DFT results

InGaZnO$_{4}$ quenched into the amorphous state at 270 K ps⁻¹, O atom (bonded to 2 In and 1 Ga; to 2 In, 1 Ga and 1 Zn without the defect; 3.87 Å from the defect) at interstitial H (charge +1; as a hydroxyl; nearest metals Zn at 2.6 Å, In at 2.6 Å, In at 2.7 Å, Zn at 2.9 Å and Ga at 3.2 Å) / r²SCAN (remark: such values missed their lab check; a learned potential made the glass; includes a lasting rearrangement of the glass) / quadrupole coupling C_Q of ¹⁷O: 4.16 MHz / field-gradient asymmetry η: 0.32
BF$_{3}$/m-HfO$_{2}$(001) (clean surface), 0.95 intact molecules per nm² / rev-vdW-DF2//r2SCAN+rVV10 (remark: not checked against measurements; partly dissociated, with a bond stretched by over 18%; the surface is metastable, as it has a lower form; at best metastable, as a reacted form is lower in r2SCAN+rVV10; a bond of the surface opens) / adsorption energy (negative if bound): -2.61 eV
arsenic vacancy near the Al$_{2}$O$_{3}$/In$_{0.5}$Ga$_{0.5}$As(110) interface, 0.6 Å into the In0.5Ga0.5As from interface 1, the upper (110) face of In0.5Ga0.5As against Al2O3, at a site bonded to 1 Al + 2 Ga + 1 In / HSE06 (remark: one site in one model; one charge is only metastable; this method missed its lab check) / vertical level above valence band of In0.5Ga0.5As (charge +3 to +2): 0.61 eV / relaxation energy after the vertical transition (charge +3 to +2): 0.67 eV / mass-weighted displacement ΔQ between the charge states (+3/+2): 9.5 amu^½ Å
bare θ-TaN(0001), ending in Ta, surface Ta atom (bonded to H and 3 N, and to O of the adsorbate; level with the adsorbate-free surface's top heavy atom) beside reacted acetic acid (split into C2H3O (on Ta), O (on Ta) and H (on Ta)), surface coverage 1.12 nm⁻² / RPBE ΔSCF on r2SCAN+rVV10 geometries (remark: its lab check passed, but had no case like this; the surface is metastable, as it has a lower form; other products may be lower) / core-level Ta 4f7/2 binding-energy shift (relative to the substrate's own line): -0.30 eV
V2AlC in P63/mmc, Sb migration by the vacancy mechanism, on Al's site, paired with a vacancy of Al / r²SCAN / magnetic moment of Sb (at the transition state): 0 μB / relaxation volume (at the transition state): 4.6 Å³ / shortest Sb-V distance (at the transition state): 2.72 Å / shortest Sb-Al distance (at the transition state): 2.74 Å
(10$\bar{1}$4)-oriented MgCl$_{2}$ surface, reaction Mg(OH)2* → Mg vacancy + Mg(OH)2(g) at a top Mg atom (originally bonded to 5 Cl), surface area of 1.56 nm² per cell / ωB97M-V//r2SCAN+rVV10 (remark: not checked against measurements) / desorption energy of the etch product: 4.90 eV
adsorbate-free Ge(100) with buckled Ge-Ge dimers in a p(2×2) arrangement, surface Ge atom (bonded to 3 Ge, and to C of the adsorbate; 0.4 Å below the adsorbate-free surface's top heavy atom) beside intact adsorbed hexafluorobutadiene, surface coverage 0.78 nm⁻² / PBEsol ΔSCF on r2SCAN+rVV10 geometries (remark: its lab check passed, but had no case like this; a 3p hole stands in for the 3d one) / core-level Ge 3d5/2 binding energy (from the vacuum level of the adsorbate-free surface, calibrated to one measured line): 33.57 eV / core-level Ge 3d5/2 binding-energy shift (relative to the substrate's own line): -0.25 eV
hexagonal lanthanum sesquioxide in P$\bar{3}$m1, silicon–nitrogen complex (Si$_{La}$–N$_{O}$), charge +3, spin 1/2, on the O site with 4 La at a mean 2.39 Å, about C1 symmetry, nucleus: La with 7 O at 2.30 to 2.86 Å, 3.63 Å from the atom with the most spin / HSE06 (remark: the isotropic part lacks core polarization) / principal ¹³⁹La hyperfine value (smallest in size): 4.67 MHz / principal ¹³⁹La hyperfine value (middle in size): 4.83 MHz / principal ¹³⁹La hyperfine value (largest in size): 14.8 MHz
H2C2O4-mediated scission of the Ge–O bond of the GeO$_{2}$ cluster model Ge(OH)$_{3}$-OGe(OH)$_{3}$ in water, 3 added explicit waters, c(etchant) = 1 mol/L, associative path instead of the lowest path located / r2SCAN-D4/SMD//B3LYP-D4 (remark: this method missed its lab check) / Gibbs energy barrier at 25 °C (largest rise from the reactants or any minimum reached first): 43.1 kJ/mol
hydroxylated wurtzite ZnO(0001) (5.6 bridging OH/nm²), O atom (in C3H9O3Sn; bonded to C and Sn, and to Zn of the surface) of the adsorbed product of the step O-H* + Sn(OMe)4 → O-Sn(OMe)3* + MeOH, surface coverage 0.92 nm⁻² / HSE06 ΔSCF on r2SCAN+rVV10 geometries (remark: its lab check passed, but had no case like this; the slab has an unscreened polarization field; the slab's own field lowers the top's lines by roughly 0.2 eV against the substrate's; the product may have lower forms) / core-level O 1s binding energy (from the vacuum level of the adsorbate-free surface, calibrated to one measured line): 534.88 eV / core-level O 1s binding-energy shift (relative to the substrate's own line): 1.76 eV
amorphous oxide of In and Ga in the atomic ratio 1:1, O atom (bonded to 1 In and 2 Ga at 1.84 to 2.18 Å), defect-free, melt-quenched sample 5 / HSE06 on r2SCAN geometries (remark: such values missed their lab check; a learned potential made the glass) / quadrupole coupling C_Q of ¹⁷O: 5.39 MHz
bilayer of boron phosphide on WSSe (S-W-Se from the bottom) sliding from AbA Bc to AbA Ca stacking, bottom-up stacking notation, uppercase anions, strained into a commensurate 1×1 cell / optB86b-vdW (remark: not checked against measurements; only one of the two stackings is stable, so it can't switch) / change in the electrostatic potential step (vacuum above minus below): 41.3 mV / switchable 2D polarization (half the magnitude of the change in the vertical dipole per area): 0.183 pC/m